PBEsol on HSE06 geometries run on alpha-aluminum oxide, defect pair of interstitial hydrogen and the oxygen self-interstitial (H_i–O_i), charge 0, spin 1/2, about C1 symmetry, nucleus: Al with 6 O at 1.82 to 2.04 Å, 2.31 Å from the atom with the most spin (remark: this charge is never the stable one; the isotropic part lacks core polarization) finished: isotropic ²⁷Al hyperfine coupling a = -8.89 MHz, axial ²⁷Al hyperfine coupling b (A∥ = a + 2b) = 0.92 MHz
HSE06 run on wurtzite AlN in P63mc, vacancy of Al, charge 0, spin 3/2, about C3v symmetry, nucleus: Al with 4 N at 1.86 to 1.89 Å, 1.86 Å from the atom with the most spin, mean of 6 alike (remark: the isotropic part lacks core polarization) finished: isotropic ²⁷Al hyperfine coupling a = -8.39 MHz, axial ²⁷Al hyperfine coupling b (A∥ = a + 2b) = 0.39 MHz